DFT results

Q: What does PBEsol give for Mo3Ni2O8 (P63mc, No. 186) ((0001) in-plane biaxial strain of +1%) (remark: doubtful: this method may have relaxed the cell to another structure than the given one)?
A: The magnetization M is 0.3 μB/atom.

Q: What does LDA give for In2Pt (I4/mcm, No. 140)?
A: The N(E) within ~0.4 eV of EF is 0.406 states/eV per atom.

Q: What does r2SCAN+rVV10 give for Mo2PtS8V (P2/m, No. 10)?
A: The mean distance d_avg of the 3 nearest atoms from the S site is 2.403 Å.

Task: estimate the PET-OMAD-S (machine-learned potential) result for CdHg3Pb2Si2P8 (C2).
Answer: G_VRH 26.40 GPa, Hill-averaged Young's modulus 69.83 GPa, Poisson's ratio from the Hill-averaged bulk and shear moduli 0.322, polycrystalline longitudinal elastic wave velocity vl 3.995 km s⁻¹, speed of sound (shear waves, polycrystal) 2.046 km s⁻¹ and Debye temperature from elastic wave velocities 238.0 K

Q: What does PET-OMat-S (machine-learned potential) give for GaInS3 (P61, No. 169) (-4.5% uniaxial deformation along [0001])?
A: The mean atomic volume is 24 A^3/atom.

Q: What does BEEF-vdW give for FeI3 (P-31m)?
A: The maximum spin magnetic moment on a single atom is 3.613 μ_B.

Q: What does PET-OMat-S (machine-learned potential) give for Pb3PdSr (I4mm, No. 107) (in the unit cell of SrPdSn3)?
A: The G_VRH is 6.06 GPa, the Hill-averaged Young's modulus is 17.69 GPa, the second-order elastic constant C11 is 80.42 GPa, the second-order elastic constant C12 is 67.27 GPa, the second-order elastic constant C13 is 72.24 GPa and the second-order elastic constant C33 is 89.85 GPa.

Task: estimate the LDA result for perovskite-type BCeRh3.
Answer: ΔHf -0.7 eV atom⁻¹

Task: estimate the r2SCAN result for B20 GeRu (-0.75% uniaxial deformation along [001]).
Answer: strong-absorption onset (α = 10 μm⁻¹) 0.786 eV, reflectance at 589 nm 53.99 %, refractive index at 589 nm 5.109, k at 589 nm 2.665, refractive index at 193 nm 2.583 and k at 193 nm 2.633

Q: What does HSE06+D3 give for AgGaP2Se6 (P-31c, No. 163)?
A: The computed direct gap Eg,dir is 1.591 eV.
Experiment gives AgGaP2Se6 (α, orthorhombic, Pbca) a band gap of 2.6 eV.

Q: What does WC give for Ge13Sn3 (R3m)?
A: The N(E) within ~0.4 eV of EF is 0.059 states/eV per atom.

Q: What does PBEsol give for CGe3Si2 (P3m1, No. 156) ((10-10) in-plane biaxial strain of +2%)?
A: The computed band gap is 0.0 eV.

Task: estimate the r2SCAN result for SnPbCd6Se6Te2 (Pm).
Answer: computed band gap 0.0 eV

Task: estimate the r2SCAN result for Ni3Ga (I4/mmm).
Answer: bulk modulus K 205 GPa

Q: What does GAM give for Ca2GaIrO6 (C2/m, No. 12) (+1.5% biaxial strain in (010), no Poisson relaxation)?
A: The magnetization M is 0.2 μB/atom.

Task: estimate the r2SCAN result for As2BaCaSn (Cmc21, No. 36).
Answer: mean atomic volume 31 A^3/atom

Q: What does PBEsol give for PdRh4Sc5 (P4/mmm, No. 123)?
A: The N(E) within ~0.2 eV of EF is 0.453 states/eV per atom.

Task: estimate the PBEsol result for AsLi3SSe3 (Cm, No. 8) (remark: doubtful: a label or description may not fit the structure that was computed).
Answer: energy measured from that of the Cm ordering with an unlike-pair fraction of 50% -0.003 meV/atom

Q: What does GFN1-xTB (tight binding) give for Al6AsNP4 (P3m1, No. 156)?
A: The G_VRH is 33.26 GPa, the Hill-averaged Young's modulus is 86.26 GPa, the second-order elastic constant C11 is 123.2 GPa, the second-order elastic constant C12 is 51.24 GPa, the second-order elastic constant C13 is 37.91 GPa and the second-order elastic constant C33 is 136.6 GPa.

Q: What does SevenNet-l3i5 (machine-learned potential) give for Zn2In3MnS8 (R-3m)?
A: The bulk modulus K is 67 GPa.

Q: What does vdW-DF give for SeSi (Cmc21, No. 36)?
A: The ΔHf is -0.3 eV atom⁻¹.

Q: What does r2SCAN give for KNi2P2Sb2 (Immm, No. 71) (sheared by +1.5% between the [010] and [001] axes)?
A: The average nearest-neighbor distance ⟨dNN⟩ is 2.463 Å, the minimum distance from Sb to its nearest neighbors is 2.508 Å and the longest center-to-vertex distance in the Sb coordination polyhedron is 2.599 Å.

Task: estimate the r2SCAN result for Ga3Pd2 (P63/mmc, No. 194).
Answer: computed band gap 0.0 eV

Task: estimate the LDA result for CNb2S MAX phase.
Answer: N(E) within ~0.2 eV of EF 0.451 states/eV per atom